First-principles data

[PBEsol on rescaled r2SCAN geometries] titanium disilicide (Cmcm), C bound to the Si vacancy, the lowest of the inequivalent Si sites, C next to 2 Si and 2 Ti, including the vacancy's formation, C taken from CH4 with release of H2, removed Si referred to the pure element (remark: not checked against measurements): solution energy (without zero-point energy) = 3.53 eV, solution energy (with zero-point energy from r2SCAN) = 2.95 eV
[optB86b-vdW on r2SCAN geometries] iridium monosilicide (Pnma), Ta on the Si site (Ta_{Si}) (remark: not checked against measurements): solution energy (against bulk Ta and bulk Si) = 1.12 eV
[PBEsol on r2SCAN geometries] Hf_i in amorphous Ti₄₂Si₈N₅₀, relaxed from the largest voids, mean over sites (remark: not checked against measurements; a learned potential made the glass; the glass settled further at some sites): solution energy (against bulk Hf) = -1.91 eV
[RPBE on r2SCAN geometries] hafnium carbide (Fm3̄m), Na on the Hf site (Na_{Hf}) (remark: not checked against measurements): solution energy (against bulk Na and bulk Hf) = 7.07 eV
[r2SCAN+rVV10 on r2SCAN geometries] Sn_i in amorphous Si₂N₂O, charge 0, mean over cells' lowest sites (remark: not checked against measurements; a learned potential made the glass; the guest binds to a flaw of the glass in some cells): solution energy (against bulk Sn) = 1.24 eV, solution energy (against a free Sn atom) = -2.15 eV
[r2SCAN+rVV10 on rescaled r2SCAN geometries] OsAl (Pm-3m), He trapped at a vacancy of Os, He next to 8 Al and 6 Os, including the vacancy's formation, He taken from He gas, removed Os referred to the pure element (remark: not checked against measurements): solution energy (without zero-point energy) = 3.17 eV, solution energy (with zero-point energy from r2SCAN) = 3.25 eV
[RPBE on r2SCAN geometries] dimolybdenum carbide (Pbcn), Cd on the C site (Cd_{C}), rich limits set by the pure elements or spontaneous vacancies, ignoring other compounds (remark: not checked against measurements): solution energy (Mo-rich, Cd from bulk Cd) = 7.36 eV, solution energy (C-rich, Cd from bulk Cd) = 7.91 eV
[r2SCAN+rVV10 on r2SCAN geometries] Nb interstitial in hydrogenated amorphous silicon nitride (a-SiN:H, 20 at.% H), charge +3, Fermi level at mid-gap, mean over cells' lowest sites (remark: not checked against measurements; the glass is a bond-switching model; the guest binds to a flaw of the glass in some cells): solution energy (against bulk Nb) = 3.83 eV, solution energy (against a free Nb atom) = -2.93 eV